Computed values

[HSE06 hybrid DFT] CsBaIrH6 (F-43m): theoretical direct band gap = 4.236 eV
[vdW-DF-C09] Mg2CdZnSe2S2 (Cm): formation energy referenced to the Cm phases of Mg2CdZnSe4 and Mg2CdZnS4 = 5.221 meV/atom
[SevenNet-0 (machine-learned potential)] YMg2SbO6 (R3): bulk modulus = 142 GPa
[HSE06 hybrid DFT] Sr2ScPO6 (Fm-3m): theoretical band gap = 5.6 eV
[SCAN+rVV10] HfZrTi8Mn2 (P-1) (remark: doubtful: it includes the strain energy of another functional's geometry): formation energy referenced to the C2/m phases of ZrTi4Mn and HfTi4Mn = 0.468 meV/atom
[HSE06 hybrid DFT] niobium disilicide (P21/m): theoretical band gap = 0.0 eV; vs measured: NbSi2 (P6222): band gap = 0 eV (a metal, no gap)
[HSE06 hybrid DFT] γ-TiCu, ε_biax = -3% in the (110) plane: wavenumber of the lowest-lying optical phonon at the Brillouin zone centre (negative if imaginary) = 175.4 cm⁻¹
[HSE06 hybrid DFT] Hg2GeSiAs4 (I-4): theoretical band gap = 0.0 eV